Computed values

Compound & Symmetry & System & Method & Remark & Result \\
\hline
isolated Ti adatom at the B-type step (triangular microfacet) on Co(0001) & - & - & transition-state theory on RPBE & the same calculation in r2SCAN+rVV10 missed its lab check on barriers; the search for paths was incomplete & step-edge diffusion hop rate per path along the lower side of the step at 25 °C 3.9e+10 s⁻¹; step-edge diffusion hop rate per path along the lower side of the step at 100 °C 8.5e+10 s⁻¹ \\
amorphous HfAl2O5 & - & reaction Hf-O + NH3 → Hf-NH2 + H-O of one molecule with one Hf-O bond, at one 2.07 Å bond picked as typical, with the attacked Hf bonded to 7 O, and the leaving O to 1 Al and 2 Hf at angles of 109° and 114° to the bond & r²SCAN+rVV10 & this method missed its lab check on reaction energies; a learned potential made the glass; other bonds change too; the search is unsure in glasses with a metal; the molecule splits at another bond first; the attacked bond doesn't fully break & free energy change of the reaction at 25 °C with every gaseous species at 1 bar 2.41 eV; free energy change of the reaction at 400 °C with every gaseous species at 1 bar 3.08 eV; free energy change of the reaction at 900 °C with every gaseous species at 1 bar 3.95 eV \\
oxidation of the In–As bond in InAs (modeled as the cluster In(OH)$_{2}$(H$_{2}$O)-AsH$_{2}$) by H$_{2}$O$_{2}$ together with H$_{3}$O⁺ in water & - & multi-step oxidation pathway, 3 extra explicit waters, 1 mol L⁻¹ pre-associated etchant & ωB97M-V/C-PCM//B3LYP-D4 & this method missed its lab check; B3LYP-D4 and ωB97M-V disagree, so the saddle may be misplaced; probably too high, as this functional overestimates saddles with a long O-O bond; the metal has fewer neighbors than in many solids, so may react far more easily than its film; the metal may hold too few waters; ωB97M-V's barriers on metals are below measured ones & ΔG‡ at 25 °C (maximum rise in G from the reactants or any prior minimum) 113.0 kJ/mol; log10 k (Eyring, per bond, k in s⁻¹, 25 °C, 1 M preassociated etchant) -7.0 \\
a-Zr$_{2}$Al$_{2}$O$_{7}$ & - & one Ar atom & transition-state theory on r²SCAN+rVV10 & not checked against measurements; a learned potential made the glass; uncertain by an order of magnitude or more; a real film may be far more permeable; in some cells a lower path may be missing, or one of the path's saddles is unconfirmed, so the barrier may be too low & 5-cell median of log₁₀ permeability at 25 °C in the dilute limit, with permeability in mol·m/(m²·s·Pa) -108.6; 5-cell median of log₁₀ permeability at 200 °C in the dilute limit, with permeability in mol·m/(m²·s·Pa) -73.8; 5-cell median of log₁₀ permeability at 400 °C in the dilute limit, with permeability in mol·m/(m²·s·Pa) -56.2 \\
reaction Al(Cp)* → Al* + (Cp)* on Al-terminated Ni2Al3(10-11) & - & - & rev-vdW-DF2 & this method puts whole depositions too far uphill & Δ$_{r}$E for separately adsorbed species -0.81 eV \\
diamond-cubic germanium & Fd$\bar{3}$m, No. 227 & fluorine interstitial adjacent to silicon on a lattice site, at the measured lattice, charge +1, C1 symmetry, atom: the defect's F, with 1 Si and 1 Ge as neighbours & DFT-r2SCAN & - & Si-F-Ge angle 159 deg \\
dangling bond on a germanium atom with two Ge and one O nearest neighbors, in the vicinity of the Al$_{2}$O$_{3}$/Ge(001) interface & - & 0.3 Å into the Ge from interface 2, the lower (001) face of Ge against Al2O3, total charge 0, reaction: Ge-H → bare Ge + H on a nearby anion & HISS + transition-state theory with a kT/h prefactor & one path at one site in one model; the products have a lower arrangement; not checked against measurements & log10(k$_{reverse}$ [s⁻¹]) at 125 °C, incl. ZPE 9.4; log10(k$_{reverse}$ [s⁻¹]) at 400 °C, incl. ZPE 11.1 \\
ZrSiO4 & I41/amd & vacancy of O, net spin 0 μB at charge 0 and 1 μB at charge -1 & DFT-HSE06 & from an extrapolated curve; such barriers missed their lab check, and real ones can be far lower & ΔE$_{b}$ for electron capture, q = 0 (classical, from potential energy curves along the configuration coordinate) 0.01 eV; Marcus electron-capture barrier, q = 0 0.02 eV \\